Simulation summary

Formula; Symmetry; System; Theory; Remark; Result
Sc5Ag4Au; P4/mmm; 197Au Mössbauer spectrum; r2SCAN meta-GGA; -; "Au quadrupole splitting -0.67 mm/s; principal component of the electric field gradient at the gold site -6.32 ×10²¹ V/m²; EFG asymmetry (Au) 0.00"
alpha-Cu2As2O7; -; calculated at 300 K; r2SCAN meta-GGA; -; "four-phonon percentage of the total scattering rate of heat-carrying phonons 17; percentage contribution of tunneling to thermal conductivity 23"
orthorhombic Y2CoIrAl; Imm2; Ir-193 Moessbauer spectrometry; r2SCAN meta-GGA; -; "Ir quadrupole splitting -4.36 mm/s; principal component of the electric field gradient at the iridium site -25.5 ×10²¹ V/m²; EFG asymmetry (Ir) 0.82"
zinc-blende GaAs; F-43m; interstitial Pt; HSE06 hybrid DFT; further charges may be stable; "zero-phonon line for electron capture in charge state +1 1.13 eV; lattice reorganization energy λ (e⁻ capture, initial q = +1) 0.19 eV; mean energy of the phonons coupled to electron capture by a center of charge +1 21 meV; emission maximum assuming radiative electron capture by a center of charge +1 0.93 eV; free-to-bound emission linewidth at 300 K (electron capture in charge state +1) 0.24 eV"
tetragonal Fr2CuF8; I4/mmm; -; r2SCAN shifted to the HSE06 gap; -; "refractive index in the long-wavelength limit 1.72; high-frequency relative permittivity 2.98; index of refraction n for 589 nm light 1.81; long-wavelength birefringence 0.198; birefringence at 589 nm 0.295; E_onset (direct absorption, α = 1/μm) 3.04 eV"
I-42d AgGaTe2(101) on Fm-3m PbS(111); -; -; r2SCAN+rVV10 with HSE06 band edges; this method missed its lab check; "valence-band offset (AgGaTe2 minus PbS) 0.02 eV; conduction-band offset (AgGaTe2 minus PbS) 0.78 eV"
BaBiSbO6; P-31c; Bi on Ba's site, in equilibrium with the phases into which the crystal would decompose; r2SCAN with HSE06 band edges; further charges may be stable; ΔE_f(q = +1) with the Fermi energy at the VBM -0.63 eV
rhombohedral AgAu6; R-3; Au-197 Moessbauer spectrometry; r2SCAN meta-GGA; -; "Au quadrupole splitting 0.35 mm/s; principal component of the electric field gradient at the gold site 3.24 ×10²¹ V/m²; EFG asymmetry (Au) 0.26"
monoclinic Fe2As3Te; Pm; -; r2SCAN + SOC; -; "magnetocrystalline anisotropy coefficient 0.29 MJ/m³; magnetic anisotropy ΔE 0.092 meV per magnetic atom"
orthorhombic PrPtAl; Pnma; -; r2SCAN meta-GGA; -; "principal component of the electric field gradient at the platinum site 31.9 ×10²¹ V/m²; EFG asymmetry (Pt) 0.23"
rhombohedral P3Te2O12; R-3; -; r2SCAN meta-GGA; -; computed bandgap 0.61 eV
orthorhombic ZrNiRhAu; Pmmm; -; r2SCAN meta-GGA; -; "principal component of the electric field gradient at the gold site 9.93 ×10²¹ V/m²; EFG asymmetry (Au) 0.30"
orthorhombic ZrO2; Pca2_1; point defect Cu_i, defect formation energy minimized over growth conditions; r2SCAN with HSE06 band edges; further charges may be stable; ΔE_f(q = +1) with the Fermi energy at the VBM 0.28 eV
hexagonal TaIrZn; P-62m; -; r2SCAN meta-GGA; -; principal component of the electric field gradient at the tantalum site -8.63 ×10²¹ V/m²
orthorhombic Y2MgCo2; Immm; -; r2SCAN meta-GGA; -; "Néel temperature 226 K; θ_CW 93 K; magnon bandwidth 525 meV; maximum magnon velocity 90 km s⁻¹; slowest spin-wave velocity v_sw 36 km s⁻¹"
monoclinic HfO2; -; N_i migration, 3- charge state; HSE06 hybrid DFT; The forms with the most distant displaced atom had only the larger supercell's lighter search, so a lower path is likelier than usual; E_m along [0 0 1] 1.33 eV
monoclinic MgVN2; P2/c; -; r2SCAN shifted to the HSE06 gap; -; α_dir(589 nm) 30 per μm
tetragonal Li2Nb2OsIrGa2; P-4m2; -; r2SCAN meta-GGA; -; "principal component of the electric field gradient at the osmium site 4.90 ×10²¹ V/m²; EFG asymmetry (Os) 0.00"
hexagonal Ag3Ni2O4; P6_3/mmc; -; r2SCAN meta-GGA; -; Néel temperature 154 K
tetragonal LaVSi; P4/nmm; -; r2SCAN meta-GGA; -; "principal component of the electric field gradient at the lanthanum site -4.35 ×10²¹ V/m²; EFG asymmetry (La) 0.08; abs(C_Q) for La 21.7 MHz; max. NQR freq. (La) 4.64 MHz; principal component of the electric field gradient at the vanadium site 1.05 ×10²¹ V/m²; EFG asymmetry (V) 0.05"
triclinic La3RuIn; P-1; -; r2SCAN meta-GGA; -; "abs(C_Q) for In 104 MHz; max. NQR freq. (In) 16.8 MHz"
orthorhombic V6CrCo; Cmmm; -; r2SCAN + SOC; -; "orbital contribution to the Co magnetic moment with spins oriented along the c axis 0.025 Bohr magnetons; Co orbital moment for magnetization along the a axis 0.023 Bohr magnetons"
tetragonal Ca2Ni3IrSi4; P-4m2; Ir-193 Moessbauer spectrometry; r2SCAN meta-GGA; -; Ir quadrupole splitting 0.03 mm/s
I4/mmm In(110) on Cmcm TlI(111); -; -; r2SCAN+rVV10 with HSE06 band edges; this method failed a lab check: a barrier's change between two metals on one substrate; n-type barrier height 0.77 eV
AgCuCdSnSe4; I-4; -; r2SCAN+rVV10; -; "u_rms of Ag along c at 298 K 0.170 angstrom; rms thermal displacement of Ag atoms normal to the c axis at 298 K 0.195 angstrom; u_rms of Cu along c at 298 K 0.156 angstrom; rms thermal displacement of Cu atoms normal to the c axis at 298 K 0.156 angstrom; u_rms of Cd along c at 298 K 0.138 angstrom; rms thermal displacement of Cd atoms normal to the c axis at 298 K 0.157 angstrom"
monoclinic K2NpSnBr8; P2/m; -; r2SCAN+rVV10; -; ΔH_f -1.51 eV per atom
K3MnH5; I4/mcm; -; r2SCAN + SOC; -; "magnetocrystalline anisotropy coefficient -0.0033 MJ/m³; magnetic anisotropy ΔE -0.0033 meV per magnetic atom"
orthorhombic TmPt2Si; Pnma; -; r2SCAN meta-GGA; -; "principal component of the electric field gradient at the platinum site -16.5 ×10²¹ V/m²; EFG asymmetry (Pt) 0.40; EFG asymmetry (Si) 0.20"
hexagonal ReIr3; P6_3/mmc; -; r2SCAN meta-GGA; -; "abs(C_Q) for Ir 42.3 MHz; max. NQR freq. (Ir) 21.6 MHz"
Sr5Ni4Zn; C2/m; -; r2SCAN meta-GGA; -; "plasma frequency 2.16 eV; root mean square (RMS) electron velocity on the Fermi surface 2.85 ×10⁵ m/s; ρλ 32.7 ×10⁻¹⁶ Ω m²; ω_p,min 1.70 eV; maximum plasma frequency 2.52 eV; figure of merit ρλ along the optimal transport axis 23.0 ×10⁻¹⁶ Ω m²"
YCoGa; Pnma; -; r2SCAN + SOC; -; Y orbital moment for magnetization along the a axis -0.006 Bohr magnetons
CuSeF; C2/m; -; r2SCAN meta-GGA; -; θ_CW -53 K